crystal  case  method  remark  result
wurtzite AlN with In on 8.33% of the cation sites  (0001) film at +1% biaxial strain, one quasi-random Al44In4N48 cell, uniform polarization reversal through the layered hexagonal structure  DFT (PBEsol)  the same calculation in r2SCAN+rVV10 missed its lab check; real films switch at far lower fields  forward-switching intrinsic Ec, from the steepest gradient of the energy–polarization path 32.3 MV/cm; Ec,int from the path's maximum slope, backward direction 32.5 MV/cm
amorphous In-Ga-Zn-O (In:Ga:Zn = 1:2:1)  Ga atom (bonded to 4 O; 3.71 Å from the defect) at interstitial H (charge -1; as a hydroxyl; nearest metals In at 2.6 Å, Ga at 2.6 Å, In at 2.6 Å, Ga at 2.9 Å and Ga at 3.3 Å)  r2SCAN meta-GGA  not checked against measurements; a learned potential made the glass; metals trap two of the electrons, and in HSE06 such forms are almost never as stable as charge +1; includes a lasting rearrangement of the glass; without the cell's charged background, about 0.2 eV higher per unit of positive charge; with the core hole its sign may differ  Ga 1s binding energy shift in the initial-state approximation, relative to the Ga mean in the pristine film 0.11 eV; defect-induced initial-state shift in the Ga 1s binding energy of the same atom 0.06 eV
silicon  carbon interstitial defect complexed with substitutional gold, charge 0, spin 3/2, about Cs symmetry, nucleus: Si with 3 Si at 2.38 to 2.39 Å and 1 Au at 2.53 Å, 5.66 Å from the atom with the most spin  HSE06 hybrid DFT  a state with opposed spins is lower; the ground state is unsure; rough, as it's sensitive to the k-mesh; the isotropic part lacks core polarization  isotropic hyperfine constant a(²⁹Si) -15.1 MHz; axial component b of the ²⁹Si hyperfine tensor (A∥ = a + 2b) -2.65 MHz
reaction Zn(hfac)* → Zn* + hfac* on Ru(0001)  hfac: hexafluoroacetylacetonate  harmonic transition-state theory on r2SCAN+rVV10//rev-vdW-DF2  the same calculation in rev-vdW-DF2 missed its lab check on barriers; the saddle has no imaginary mode on a rigid slab; an earlier saddle may be higher  log10(k1/s⁻¹), forward step, T = 200 °C 10.4; log10(k1/s⁻¹), forward step, T = 300 °C 10.8; log10(k1/s⁻¹), forward step, T = 400 °C 11.1; log10 of the reverse rate constant in s⁻¹ at 300 °C, per site at unit coverages 10.5
decomposition of adsorbed CHCCH to adsorbed CHC and adsorbed CH on N/Ti-terminated TiN(100)  -  optB88-vdW//rev-vdW-DF2  the same calculation in rev-vdW-DF2 missed its lab check  activation barrier relative to the adsorbed reactant 2.13 eV
amorphous Al2O3 with 7.2 F/nm²  reaction Al* + 3 F* + 3 Sn(acac)2(g) → Al vacancy + Al(acac)3(g) + 3 SnF(acac)(g) at a top Al atom (originally bonded to 2 O and 2 F), periodic surface cell, 1.11 nm² in area  RPBE//r2SCAN+rVV10  r2SCAN+rVV10 missed its lab check on which materials etch; one patch of a glass that a learned potential made; the surface is metastable, as it has a lower form  ΔE_rxn per atom removed (overall reaction) -0.15 eV
3C-SiC (F-43m) with As on 0.926% of the Si sites (4.5×10²⁰ cm⁻³)  periodic array of neutral dopants, at the undoped r2SCAN lattice, no spin-orbit coupling  TASK on r2SCAN geometries  the same calculation in HSE06 missed its lab check  calculated Δ(EC − EV) on doping for the host-like band edges -0.017 eV
zinc oxide  zinc vacancy complexed with a silicon-on-zinc substitution, charge-state-specific ground-state geometry  HSEsol  not checked against measurements  lowest principal value of the defect elastic dipole, q = +2, Fermi energy at the valence-band maximum (expansion positive) 1.0 eV; intermediate principal double-force moment of the defect (elastic dipole, positive = expansive), charge +2, Fermi level at the top of the valence band 2.9 eV; P1 in the +2 charge state for EF = Ev (elastic dipole principal values ordered P1 ≥ P2 ≥ P3, positive for dilatation of the crystal) 4.6 eV
SiMe3Cl adsorbed on bare Si0.5Ge0.5(100), with buckled dimers (p(2×2))  coverage 0.82 per nm², reacted: split into SiC3H9 (on Ge) and Cl (on Si), 1 Si-Cl bond opened  rev-vdW-DF2//r2SCAN+rVV10  the same calculation in r2SCAN+rVV10 missed its lab check; one random arrangement of the alloy; other products may be lower  reactive adsorption energy E_ads vs. gas-phase adsorbate (more negative = stronger binding) -1.70 eV
RuAl (CsCl prototype), Σ3 (111)[1-10] symmetric tilt grain boundary, S on Ru site  Γ = 1/0.62 atoms/nm²  r2SCAN meta-GGA  not checked against measurements  energy of the solute at its most stable segregation site minus that on a substitutional site in bulk RuAl -1.33 eV
gaseous InBrI⁻  singlet, anion of: bromoiodoindium  ωB97X-D3(BJ)  -  vibrational zero-point energy 0.023 eV
V_O near the orthorhombic Hf0.5Zr0.5O2(100)/amorphous SiO2 interface  in orthorhombic Hf0.5Zr0.5O2, 1.8 Å from interface 2, at a mixed 1Hf/2Zr coordinated site  HSE06 hybrid DFT  one site in one model; a metastable level; this method missed its lab check  vertical level above valence band of orthorhombic Hf0.5Zr0.5O2 (charge -1 to -2) 5.67 eV; reorganisation energy released in charge state -2 after vertical charge transition from -1 0.76 eV; vertical level above valence band of orthorhombic Hf0.5Zr0.5O2 (charge -2 to -1) 4.03 eV; reorganisation energy released in charge state -1 after vertical charge transition from -2 0.89 eV; 1D configuration coordinate offset ΔQ, charge states -1/-2 4.1 amu^½ Å
gas-phase reaction TiCl3(NCO) → TiCl3 + NCO  -  ωB97M-V//PBE0-D3(BJ)  not checked against measurements; unsure, as CCSD(T) disagrees  BDE_298 361.8 kJ mol⁻¹; Gibbs free energy of reaction at 298 K and 1 bar 312 kJ mol⁻¹; Gibbs free energy of reaction at 500 K and 1 bar 277 kJ mol⁻¹; Gibbs free energy of reaction at 700 K and 1 bar 243 kJ mol⁻¹
ligand-transfer intermediate in the gas-phase reaction Rh(CH2CHCH2)3 + Al(C2H5)3 → Rh(CH2CHCH2)2(C2H5) + Al(CH2CHCH2)(C2H5)2  singlet, both breaking and forming bonds present  r2SCAN-D4//ωB97X-D3(BJ)  not checked against measurements  ΔH_298 with respect to the isolated reactants -7.1 kJ mol⁻¹
elementary step *SiHI → *SiH + *I on the Si/Ti-terminated (131) facet of TiSi2 (C54 structure, a < b < c)  -  rev-vdW-DF2  this method missed its lab check  activation barrier relative to the adsorbed reactant 0.05 eV
N2 on hydroxylated monoclinic ZrO2(-111) with 4.5 bridging OH per nm²  molecularly adsorbed at 0.75 per nm²  ωB97M-V//r2SCAN+rVV10  not checked against measurements  adsorption energy (negative if bound) -0.33 eV